Computed values

Task: estimate the DFT-PBEsol result for PtCuAl4 [P4/mmm].
Answer: formation enthalpy -0.53 eV atom⁻¹